Calculated properties

sinoite (disilicon dinitride oxide), pair made of the H interstitial and a substitutional Al impurity at the Si site, charge -1, spin 1/2, about C1 symmetry, nucleus: Al with 1 O at 1.71 Å and 3 N at 1.83 to 1.84 Å, part of the defect, 3.29 Å from the atom with the most spin; DFT-HSE06 (remark: this charge is never the stable one); quadrupole coupling eQVzz/h of ²⁷Al: 2.56 MHz; field-gradient asymmetry η: 0.36; net spin on the atom (in its Voronoi cell): 0.000 electrons
In-Ga-Zn oxide (amorphous, 2:1:1 metal atomic ratio), In atom (bonded to 5 O; to 6 O without the defect; 3.83 Å from the defect) at interstitial H (charge -1; as H on metal; nearest metals In at 1.7 Å, Zn at 2.3 Å, Ga at 3.0 Å, In at 3.4 Å and In at 3.4 Å); LAK on r²SCAN geometries (remark: such values missed their lab check, which had only other elements; a learned potential made the glass; usually not the lowest form at this charge); quadrupole coupling C_Q of ¹¹⁵In: 138 MHz
CH3Cl adsorbed on Si-terminated Mo3Si(110); detailed balance with unit sticking on optB88-vdW//rev-vdW-DF2 (remark: the same calculation in rev-vdW-DF2 missed its lab check on binding energies); log10 of the desorption rate constant in s⁻¹ (200 °C): 10.0; log10 of the desorption rate constant in s⁻¹ (300 °C): 10.8; log10 of the desorption rate constant in s⁻¹ (400 °C): 11.4
4H-SiC(0001):OH (all top Si atoms singly terminated), C atom (bonded to 3 H and O; one of 4 alike) of intact adsorbed Hf(OMe)4, surface concentration Γ = 1.02 nm⁻²; r²SCAN+rVV10 (remark: an idealized termination); shortest bond length C-H: 1.09 Å; longest bond length C-H: 1.10 Å; bond length C-O: 1.41 Å; height above the adsorbate-free surface's top heavy atom: 3.0 Å
SrO termination of the clean tetragonal SrTiO3(001) surface, etch step *OH + *OH → *O + H2O(g) (H2O forming from OH and a neighbouring OH; once the site has reacted with 2 HF), in-plane supercell area: 1.21 nm2; ωB97M-V//r²SCAN+rVV10 (remark: not checked against measurements; a better way to the gas may need less; the initial surface may have a lower form); overall barrier (largest rise from any state to a later one, desorption included): 1.96 eV
2×1-reconstructed Si(100) with both atoms of each dimer terminated by one Cl apiece, reaction MoO2Cl2 → MoOCl* + O* + Cl* (in which further bonds part too, opening one of the surface's Si-Si bonds, with one of its O inserted into a bond of the surface), 1.18 nm² periodic slab model; optB88-vdW//r²SCAN+rVV10 (remark: r2SCAN+rVV10 missed its lab check on barriers; a lower path may exist; a structure isn't fully relaxed; its electronic state is in doubt; other bonds change too; the saddle may be that of another motion); activation barrier (from the adsorbed state): 1.63 eV; transition-state energy (relative to the separated reactants): 1.24 eV; largest barrier from a minimum on the path itself: 1.69 eV
hexagonal AlTi2N (No. 194), vacancy-mediated Mo diffusion, Al-site substitutional–vacancy pair, vacancy also on the Al site; optB86b-vdW on r²SCAN geometries (remark: not checked against measurements; activation energies built on it missed their lab check); migration barrier (within the (001) plane): 0.86 eV; top of the highest hop in which the guest moves (above the lowest guest-vacancy pair): 0.86 eV
unsupported ZnO(100) film (NaCl structure, Fm-3m, 4 cation layers), clean slab; r²SCAN+rVV10 (remark: not checked against measurements); spacing between cation layers 1 and 2 (counted from the surface, mean of both faces): 2.089 Å; spacing between cation layers 2 and 3 (counted from the surface, mean of both faces): 2.147 Å